ordered Ga₀.₂Sc₀.₈N in R-3m; GGA-PBE; mean electron effective mass: 0.32 electron masses
Hg2ZnTe3 in C2, +0.5% uniaxial strain along [100]; GGA-PBE; mean electron effective mass: 0.23 electron masses
GeSi₂O₆ in C222, P = 6 GPa; GGA-PBEsol; mean electron effective mass: 0.55 electron masses
Ge₂ZrSiO₆ in Pmm2, using the Ge₂ZrTiO₆ cell parameters; GGA-PBEsol; mean electron effective mass: 0.41 electron masses
ordered AlAs₀.₅Sb₀.₅ in P-4m2; TPSS; mean electron effective mass: 0.15 electron masses
CdSnO₃ in C2/m, (001) in-plane biaxial strain of -2.4%; GGA-PBEsol; mean electron effective mass: 0.13 electron masses
ordered Mg₀.₄Zn₀.₆O in Imm2, +2% uniaxial deformation along [100], cell otherwise fixed; GGA-PBEsol; mean electron effective mass: 0.23 electron masses
LuSbO4 in P21212; WC; mean electron effective mass: 0.33 electron masses
2H-YCuO₂, P = 6 GPa; GGA-PBEsol (remark: doubtful); mean electron effective mass: 0.77 electron masses
Ba₂ZrPbO₆ in P4/mmm; GGA-PBEsol; mean electron effective mass: 0.30 electron masses
In₃P₂As in I-4m2, (100) in-plane biaxial strain of -0.8%; r²SCAN; mean electron effective mass: 0.05 electron masses
ordered AlAs₀.₄Sb₀.₆ in R3m; TPSS; mean electron effective mass: 0.12 electron masses
TiO2(B) in C2/m, +2.4% biaxial strain in the (001) plane; GLLB-SC; mean electron effective mass: 3.43 electron masses [experimental value: unstrained TiO2 (anatase, I41/amd): electron mass = 1 m_e (smallest effective mass, slightly oxygen-deficient)]
AuBr in I4₁/amd, P = 2 GPa; AM05; mean electron effective mass: 0.15 electron masses
AlNbO₄ in Cmmm; rSCAN; mean electron effective mass: 0.90 electron masses
GaAlAs2 in Pmn21; GGA-PBEsol; mean electron effective mass: 0.07 electron masses
MoCr₂Si₆ in C222; GGA-PBE (remark: doubtful: the gap is so narrow that the bands may be inverted); mean electron effective mass: 0.66 electron masses
defect chalcopyrite HgGa₂Se₄, -0.75% [001] uniaxial strain; GGA-PBEsol; mean electron effective mass: 0.10 electron masses
ordered AlTe₀.₅Se₀.₅ in R3m; vdW-DF-C09; mean electron effective mass: 0.40 electron masses
ZnSnO₂ in P4mm; r²SCAN; mean electron effective mass: 0.53 electron masses
Ge2ZrTiO6 in P4/mmm; r²SCAN; mean electron effective mass: 0.28 electron masses
SnGeSi₂O₈ in Amm2; WC; mean electron effective mass: 0.29 electron masses
Bi₂Sb₂S₃Te₃ in R3m, (001) in-plane biaxial strain of +3%; rev-vdW-DF2; mean electron effective mass: 0.19 electron masses
InGa2AlAs4 in Cm, -1.5% uniaxial strain along [001]; DFT-LDA; mean electron effective mass: 0.04 electron masses
W3MoS8 in Imm2, +1.5% biaxial strain in the (010) plane; PBE+D3(BJ) (remark: doubtful); mean electron effective mass: 0.57 electron masses
Ge₂CO₂ in I-4m2; r2SCAN+D3(BJ); mean electron effective mass: 0.29 electron masses
Ga₂AlPAs₂ in I-4m2; GGA-PBEsol; mean electron effective mass: 0.08 electron masses
GaAl2N3 in P3m1, +1% biaxial strain in the (0001) plane; GGA-PBEsol; mean electron effective mass: 0.27 electron masses
Tl₉Sb₂AsS₉ in P3m1; GGA-PBE; mean electron effective mass: 0.56 electron masses
KYHf₂O₆ in Amm2; r²SCAN (remark: doubtful); mean electron effective mass: 1.02 electron masses
NbVMoO₈ in Cm; r²SCAN; mean electron effective mass: 1.21 electron masses
Ti₂Si₃C₅ in R3m, (0001) in-plane biaxial strain of -1.2%; GGA-PBEsol; mean electron effective mass: 0.70 electron masses